formula; case; functional; remark; E(substitutional Zr) − E(most stable Zr state there) [eV]
Zr diffusion along the coincidence-site-lattice interface between Rh(111) and O-terminated α-quartz SiO2(0001); 13:4 lattice match, 13.9° rotation, strains of -1.5% and -1.5% in SiO2; DFT (PBEsol); "the same calculation in r2SCAN missed its lab check; an idealized interface"; 0.00